[CCSD(T)//ωB97X-D3(BJ)] the gas-phase ion-pair formation e⁻ + TiCl3(OSiH3) → TiCl3⁻ + SiH3O⁺ (rearranged) + e⁻ (remark: not checked against measurements; some of this molecule's thresholds have a large triples correction): thermochemical threshold energy at 0 K = 9.17 eV
[r²SCAN-D4//ωB97X-D3(BJ)] Cl-atom loss on electron ionization of gaseous WCl2Br (products: WClBr⁺ + Cl + 2 e⁻) (remark: not checked against measurements): thermochemical threshold energy at 0 K = 12.34 eV
[B2GP-PLYP-D3(BJ)//ωB97X-D3(BJ)] gas-phase dissociative electron attachment e⁻ + SiMe(NEt2) → SiMe⁻ + NEt2 (remark: not checked against measurements): thermochemical threshold energy at 0 K = 3.24 eV
[r²SCAN-D4//ωB97X-D3(BJ)] gas-phase dissociative electron attachment e⁻ + SiMe2(NHMe) → SiMe2 + NHMe⁻ (remark: not checked against measurements): thermochemical threshold energy at 0 K = 3.01 eV
[B2GP-PLYP-D3(BJ)//ωB97X-D3(BJ)] the gas-phase dissociative ionization e⁻ + WSCl2 → WSCl⁺ + Cl + 2 e⁻ (remark: not checked against measurements; a ground state's spin is unsure; spin-contaminated): thermochemical threshold energy at 0 K = 12.79 eV
[CCSD(T)//ωB97X-D3(BJ)] gas-phase negative ion formation via e⁻ + IrOF2 → IrF2 + O⁻ (remark: not checked against measurements; some of this molecule's thresholds have a large triples correction; includes a large, rough spin-orbit shift): thermochemical threshold energy at 0 K = 2.84 eV
[B2GP-PLYP-D3(BJ)//ωB97X-D3(BJ)] gas-phase negative ion formation via e⁻ + RhF2 → RhF + F⁻ (remark: not checked against measurements): thermochemical threshold energy at 0 K = 1.01 eV
[PBE0-D3(BJ)//ωB97X-D3(BJ)] gas-phase dissociative electron attachment e⁻ + Zr(OEt)3 → Zr(OEt)2⁻ + OEt (remark: not checked against measurements; a structure keeps a stray imaginary mode): thermochemical threshold energy at 0 K = 4.47 eV
[B2GP-PLYP-D3(BJ)//ωB97X-D3(BJ)] gas-phase ion-pair formation e⁻ + CuCl(vtms) → CuCl⁻ + SiMe3(vinyl)⁺ + e⁻, vtms: vinyltrimethylsilane (remark: not checked against measurements): thermochemical threshold energy at 0 K = 9.78 eV
[B2GP-PLYP-D3(BJ)//ωB97X-D3(BJ)] gas-phase dissociative electron attachment e⁻ + n-C6H14 → CH3CHCH2CH2CH2CH3⁻ + H, parent molecule: hexane (remark: not checked against measurements): thermochemical threshold energy at 0 K = 4.28 eV
[CCSD(T)//ωB97X-D3(BJ)] electron ionization of gaseous GeH3(NCO) with neutral loss of GeH3 to leave NCO⁺ and 2 free electrons (remark: not checked against measurements): thermochemical threshold energy at 0 K = 15.88 eV
[PBE0-D3(BJ)//ωB97X-D3(BJ)] gas-phase negative ion formation via e⁻ + GeHI2 → GeHI⁻ + I (remark: not checked against measurements): thermochemical threshold energy at 0 K = 0.01 eV
[CCSD(T)//ωB97X-D3(BJ)] O-atom loss on electron ionization of gaseous Ge(O)H (products: GeH⁺ + O + 2 e⁻) (remark: not checked against measurements): thermochemical threshold energy at 0 K = 12.34 eV
[r²SCAN-D4//ωB97X-D3(BJ)] gas-phase dissociative ionization e⁻ + PO(OMe) → P(OMe) + O⁺ + 2 e⁻ (remark: not checked against measurements): thermochemical threshold energy at 0 K = 20.70 eV
[PBE0-D3(BJ)//ωB97X-D3(BJ)] the gas-phase dissociative ionization e⁻ + BF3(SMe2) → BF2(SMe2) + F⁺ + 2 e⁻ (remark: not checked against measurements): thermochemical threshold energy at 0 K = 24.39 eV
[r²SCAN-D4//ωB97X-D3(BJ)] gas-phase dissociative electron attachment e⁻ + VCl3(OEt) → VCl2(OEt) + Cl⁻ (remark: not checked against measurements): thermochemical threshold energy at 0 K = 0.00 eV